First-principles data

Crystal	Space group	System	Functional	Fractional four-phonon scattering rate Γ4/Γ_tot of heat-carrying phonons at room temperature from the Boltzmann transport equation (BTE) using an ML interatomic potential [%]	Phonon mean free path at which the normalized cumulative κL reaches 0.5 (BTE with an MLFF, T = 300 K) [nm]	κL along a at room temperature (MLIP, BTE) [W/mK]	κ_lat along the b axis at room temperature from the phonon Boltzmann equation with a machine-learned potential [W/mK]	Phonon thermal conductivity along the c axis at room temperature from the BTE with an ML potential [W/mK]
Rh3SbS6	P-31c	temperature: 300	Boltzmann equation in PET-MAD, on a structure that the potential relaxed and DFT didn't	7.9	13.4	6.55	6.55	1.62
Mg₆S₅Se	No. 12	temperature: 300	Boltzmann equation in PET-MAD, on a structure that the potential relaxed and DFT didn't	11.2	25.0	6.11	4.79	6.26